Computed values

Crystal; Theory; Decimal logarithm of the hole number density per cubic centimetre; Acceptor transition level relative to the VBM [eV]; log10 of the compensating charge density in cm⁻³; Supersaturation Δμ [eV]
10^18.02 cm⁻³ Cu-doped ZnTe from growth at 720 °C and anion share 1; r2SCAN; 18.80; 0.0873; 12.36; -0.853